Calculated properties

Task: estimate the r²SCAN+rVV10 result for NiCu (space group Pm$\bar{3}$m, No. 221).
Answer: electronic density of states near the Fermi level (within about 0.2 eV) 1.384 states/eV per atom, Fermi velocity averaged over the Fermi surface 2.056 10⁵ m/s, DOS spin polarization near E$_{F}$ -72.54 % and maximum atom-resolved spin moment 0.249 μB

Q: What does PBEsol give for Pb2MnO3 (space group Immm) (remark: not the ground state; without LO-TO splitting)?
A: The ω$_{max}$(Γ) is 504 cm-1.

Q: What does PET-OMat-S (machine-learned potential) give for BeCd3S2Te2 (space group R3m)?
A: The wavenumber of the lowest-lying optical phonon at the Brillouin zone centre (negative if imaginary) is 24.75 cm-1.

Task: estimate the optB88-vdW result for Na4Li2PSb (space group Amm2).
Answer: volume 24.1 Å³/atom

Q: What does HSE06 give for Heusler YPd$_{2}$Sn?
A: The electronic density of states near the Fermi level (within about 0.2 eV) is 0.398 states/eV per atom and the Fermi velocity averaged over the Fermi surface is 6.505 10⁵ m/s.

Q: What does PET-MAD-S 1.6 (machine-learned potential) give for PbSnSSe (space group R$\bar{3}$m, No. 166) (-1% (0001) biaxial strain)?
A: The wavenumber of the lowest-lying optical phonon at the Brillouin zone centre (negative if imaginary) is 25.95 cm-1.

Q: What does PBEsol give for KAlTe$_{2}$ (space group I4/mcm, No. 140)?
A: The formation energy per atom is -0.76 eV per atom.

Q: What does DD-r²SCANH give for CaMgTl$_{2}$BrCl$_{5}$ (space group P1, No. 1) (at 2 gigapascals)?
A: The calculated E$_{g}$ is 5.59 eV.

Q: What does rVV10 give for Mo$_{2}$O$_{2}$BrCl$_{7}$ (space group P1, No. 1)?
A: The K$_{0}$ is 17 GPa.

Task: estimate the MACE-MPA-0 (machine-learned potential) result for Mg$_{4}$P$_{6}$Sb$_{12}$S (space group I$\bar{4}$3m, No. 217).
Answer: formation energy per atom 0.14 eV per atom

Task: estimate the r²SCAN+SOC result for Cr3Si-type Nb$_{3}$Rh (+1.5% (001) biaxial strain).
Answer: electronic density of states near the Fermi level (within about 0.2 eV) 0.663 states/eV per atom, E$_{strained}$ − E$_{unstrained}$ 10.27 meV per atom and half-trace of the in-plane stress tensor (compression negative) 6.279 GPa

Task: estimate the r²SCAN result for Mg$_{2}$SeTe (space group P3m1, No. 156).
Answer: volume 29.8 Å³/atom

Q: What does r²SCAN give for FrKF2 (space group R-3m) (-2.4% biaxial strain in the (0001) plane)?
A: The perpendicular strain ε$_{⊥}$ along the (0001) normal is 2.432 %.

Q: What does r²SCAN+rVV10 give for NiPt3Al8 (space group Pm-3m)?
A: The electronic density of states near the Fermi level (within about 0.4 eV) is 0.392 states/eV per atom.

Q: What does PET-MAD-S 1.6 (machine-learned potential) give for RuPt$_{2}$Al$_{3}$ (space group P4/mmm, No. 123)?
A: The maximum zone-centre vibrational frequency of the computational cell is 406.7 cm-1.

Task: estimate the LDA result for NaLiIn$_{2}$O$_{4}$ (space group I$\bar{4}$, No. 82).
Answer: orientationally averaged electronic relative permittivity ε$_{r}$,∞ 3.953, n$_{avg}$ (long-wavelength limit, mean over directions) 1.988 and signed birefringence (n$_{ε}$ − n$_{ω}$) 0.072

Task: estimate the PET-OMat-S (machine-learned potential) result for BaMgZnSe3 (space group Cmcm).
Answer: elastic Debye temperature θ$_{D}$ 205.0 K

Task: estimate the LDA result for MgZnY$_{4}$O$_{8}$ (space group F$\bar{4}$3m, No. 216).
Answer: hole effective mass (harmonic mean over directions) 1.143 m_0

Q: What does PBEsol give for PtNi$_{3}$Al$_{4}$ (space group Cmmm, No. 65)?
A: The electronic density of states near the Fermi level (within about 0.2 eV) is 0.381 states/eV per atom, the G$_{H}$ is 70.29 GPa, the isotropic Young's modulus in the Voigt–Reuss–Hill (VRH) scheme is 186.7 GPa, the ν$_{VRH}$ is 0.328, the v$_{L}$ (polycrystal) is 5.844 km s⁻¹ and the transverse wave speed c$_{T}$ in a polycrystalline solid is 2.959 km s⁻¹.

Task: estimate the r²SCAN result for Pb$_{3}$S$_{2}$BrCl (space group Cm, No. 8).
Answer: calculated E$_{g}$ 1.80 eV

Task: estimate the WC result for TiSiC$_{2}$ (space group P$\bar{4}$m2, No. 115).
Answer: calculated E$_{g}$ 0.36 eV

Task: estimate the PET-OMat-S (machine-learned potential) result for K$_{2}$CaSnS$_{4}$ (space group P2/m, No. 10).
Answer: K$_{0}$ 37 GPa

Task: estimate the PBEsol result for RuPtZnAl (space group F-43m).
Answer: elastic Debye temperature θ$_{D}$ 412.9 K

Q: What does PBEsol give for Hf$_{3}$ZrC$_{2}$N$_{2}$ (space group Cmmm, No. 65)?
A: The volume is 11.9 Å³/atom.